First-principles data

According to r2SCAN, PdCu₃Au (Cm) (under 4 GPa pressure) has a first-shell Au bond distance (max.) of 2.734 Å and a relative volume change of -2.319 %.
At the r2SCAN level, ordered Mg₁.₅Zn₀.₅Au (Cmmm) (-1% uniaxial strain parallel to [010]) shows a first-shell Au bond distance (max.) of 3.455 Å and an average strain perpendicular to the loading direction of 0.280 %.
According to r2SCAN, TiAu4 (Pnma) (-0.75% biaxial strain in the (001) plane) has a first-shell Au bond distance (max.) of 2.982 Å and a perpendicular strain ε⊥ along the (001) normal of 0.725 %.
At the r2SCAN level, Ag₅Au₂ (C2/m) ((100) biaxial strain, ε = +1%) shows a first-shell Au bond distance (max.) of 2.981 Å and a perpendicular strain ε⊥ along the (100) normal of -1.273 %.